First-principles data

gas-phase reaction InCp → In + Cp / ωB97M(2)//PBE0-D3(BJ) (remark: not checked against measurements; spin-orbit coupling is treated only roughly) / bond dissociation enthalpy at 298 K 322.3 kJ/mol
gas-phase reaction TiI(NMe2)3 → Ti(NMe2)3 + I / ωB97M-V//PBE0-D3(BJ) (remark: unsure, as CCSD(T) disagrees) / bond dissociation enthalpy at 298 K 315.0 kJ/mol / Gibbs energy of reaction at 298 K and 1 bar 272 kJ/mol / Gibbs energy of reaction at 500 K and 1 bar 243 kJ/mol / Gibbs energy of reaction at 700 K and 1 bar 214 kJ/mol
gas-phase reaction InMe2(OiPr) → InMe2 + OiPr / ωB97M(2)//PBE0-D3(BJ) (remark: not checked against measurements) / bond dissociation enthalpy at 298 K 346.4 kJ/mol
the gas-phase reaction Mo(O)Me4 → Mo(O)Me3 + Me / CCSD(T)//PBE0-D3(BJ) / bond dissociation enthalpy at 298 K 146.7 kJ/mol
gas-phase reaction InBr3(CO) → InBr3 + CO / CCSD(T)//PBE0-D3(BJ) / bond dissociation enthalpy at 298 K 26.8 kJ/mol
gas-phase reaction Ca(dmp)2 → Ca(dmp) + dmp, dmp: 3-dimethylaminopropyl / ωB97M-V//PBE0-D3(BJ) (remark: not checked against measurements) / bond dissociation enthalpy at 298 K 289.2 kJ/mol / Gibbs energy of reaction at 298 K and 1 bar 228 kJ/mol / Gibbs energy of reaction at 500 K and 1 bar 184 kJ/mol / Gibbs energy of reaction at 700 K and 1 bar 140 kJ/mol
the gas-phase reaction Mg(allyl)2 → Mg(allyl) + allyl / CCSD(T)//PBE0-D3(BJ) (remark: not checked against measurements; the program warned about an electronic state) / bond dissociation enthalpy at 298 K 216.6 kJ/mol
gas-phase reaction Cu(nacnac)(PF3) → Cu(nacnac) + PF3, nacnac: N,N'-dimethyl-2,4-pentanediiminato / PBE0-D3(BJ) (remark: this method missed its lab check) / bond dissociation enthalpy at 298 K 126.5 kJ/mol / reaction entropy at 298 K and 1 bar 158 J/(mol K)
gas-phase reaction TaF4(OtBu) → TaF3(OtBu) + F / CCSD(T)//PBE0-D3(BJ) / bond dissociation enthalpy at 298 K 592.2 kJ/mol
gas-phase reaction SiH3(OPh) → SiH3 + OPh / CCSD(T)//PBE0-D3(BJ) (remark: not checked against measurements) / bond dissociation enthalpy at 298 K 387.2 kJ/mol
gas-phase reaction MgCp2(C2H4) → MgCp2 + C2H4 / r2SCAN-D4//PBE0-D3(BJ) (remark: not checked against measurements; a ligand is only loosely held) / bond dissociation enthalpy at 298 K 4.1 kJ/mol
gas-phase reaction BiH2Cl → BiH2 + Cl / r2SCAN-D4//PBE0-D3(BJ) (remark: not checked against measurements) / bond dissociation enthalpy at 298 K 299.2 kJ/mol
gas-phase reaction GaMe2(NHEt) → GaMe2 + NHEt / CCSD(T)//PBE0-D3(BJ) (remark: not checked against measurements) / bond dissociation enthalpy at 298 K 371.3 kJ/mol
gas-phase reaction BaEt2 → BaEt + Et / CCSD(T)//PBE0-D3(BJ) (remark: not checked against measurements) / bond dissociation enthalpy at 298 K 175.6 kJ/mol
gas-phase reaction GeCl3(NH2) → GeCl3 + NH2 / PBE0-D3(BJ) (remark: not checked against measurements) / bond dissociation enthalpy at 298 K 336.6 kJ/mol / reaction entropy at 298 K and 1 bar 157 J/(mol K)
the gas-phase reaction As(NMe2)2 → As(NMe2) + NMe2 / r2SCAN-D4//PBE0-D3(BJ) (remark: not checked against measurements; a ground state's spin is unsure) / bond dissociation enthalpy at 298 K 218.6 kJ/mol
gas-phase reaction YCl3(NHMe2) → YCl3 + HNMe2 / CCSD(T)//PBE0-D3(BJ) (remark: not checked against measurements) / bond dissociation enthalpy at 298 K 168.2 kJ/mol
gas-phase reaction AlBr3(C2H4) → AlBr3 + C2H4 / ωB97M(2)//PBE0-D3(BJ) (remark: this method missed its lab check) / bond dissociation enthalpy at 298 K 48.6 kJ/mol
gas-phase reaction Co(dmap)2 → Co(dmap) + dmap, dmap: 1-dimethylamino-2-propoxo / PBE0-D3(BJ) (remark: not checked against measurements) / bond dissociation enthalpy at 298 K 446.8 kJ/mol / reaction entropy at 298 K and 1 bar 247 J/(mol K)
the gas-phase reaction Si(SiCl3)(NMe2)3 → Si(NMe2)3 + SiCl3 / r2SCAN-D4//PBE0-D3(BJ) / bond dissociation enthalpy at 298 K 318.6 kJ/mol
gas-phase reaction Bi(CF3)Cl2 → BiCl2 + CF3 / ωB97M-V//PBE0-D3(BJ) (remark: not checked against measurements) / bond dissociation enthalpy at 298 K 186.2 kJ/mol / Gibbs energy of reaction at 298 K and 1 bar 135 kJ/mol / Gibbs energy of reaction at 500 K and 1 bar 98 kJ/mol / Gibbs energy of reaction at 700 K and 1 bar 63 kJ/mol
gas-phase reaction OsO3 → OsO2 + O / CCSD(T)//PBE0-D3(BJ) (remark: not checked against measurements; a large T1 diagnostic) / bond dissociation enthalpy at 298 K 598.9 kJ/mol
gas-phase reaction Sb(OSiMe3)3 → Sb(OSiMe3)2 + OSiMe3 / CCSD(T)//PBE0-D3(BJ) (remark: not checked against measurements) / bond dissociation enthalpy at 298 K 409.7 kJ/mol
gas-phase reaction AsF2 → AsF + F / r2SCAN-D4//PBE0-D3(BJ) / bond dissociation enthalpy at 298 K 448.4 kJ/mol
gas-phase reaction MoOF3 → MoF3 + O / ωB97M-V//PBE0-D3(BJ) (remark: not checked against measurements) / bond dissociation enthalpy at 298 K 566.0 kJ/mol / Gibbs energy of reaction at 298 K and 1 bar 529 kJ/mol / Gibbs energy of reaction at 500 K and 1 bar 502 kJ/mol / Gibbs energy of reaction at 700 K and 1 bar 476 kJ/mol
gas-phase reaction SiMe2(OH)2 → SiMe(OH)2 + Me / CCSD(T)//PBE0-D3(BJ) / bond dissociation enthalpy at 298 K 396.9 kJ/mol
gas-phase reaction NiCp(allyl) → NiCp + allyl / PBE0-D3(BJ) (remark: not checked against measurements) / bond dissociation enthalpy at 298 K 286.1 kJ/mol / reaction entropy at 298 K and 1 bar 196 J/(mol K)
the gas-phase reaction BBr3 → BBr2 + Br / ωB97M(2)//PBE0-D3(BJ) (remark: not checked against measurements) / bond dissociation enthalpy at 298 K 415.6 kJ/mol
the gas-phase reaction InMe2(NHEt) → InMe2 + NHEt / PBE0-D3(BJ) (remark: not checked against measurements) / bond dissociation enthalpy at 298 K 275.4 kJ/mol / reaction entropy at 298 K and 1 bar 174 J/(mol K)
gas-phase reaction MgCl(NiPr2) → MgCl + NiPr2 / ωB97M-V//PBE0-D3(BJ) (remark: not checked against measurements) / bond dissociation enthalpy at 298 K 303.6 kJ/mol / Gibbs energy of reaction at 298 K and 1 bar 255 kJ/mol / Gibbs energy of reaction at 500 K and 1 bar 220 kJ/mol / Gibbs energy of reaction at 700 K and 1 bar 186 kJ/mol
gas-phase reaction GaCl3(OH2) → GaCl3 + H2O / CCSD(T)//PBE0-D3(BJ) / bond dissociation enthalpy at 298 K 77.1 kJ/mol
gas-phase reaction TiCl4(NH3) → TiCl4 + NH3 / ωB97M-V//PBE0-D3(BJ) (remark: not checked against measurements) / bond dissociation enthalpy at 298 K 65.2 kJ/mol / Gibbs energy of reaction at 298 K and 1 bar 24 kJ/mol / Gibbs energy of reaction at 500 K and 1 bar -4 kJ/mol / Gibbs energy of reaction at 700 K and 1 bar -31 kJ/mol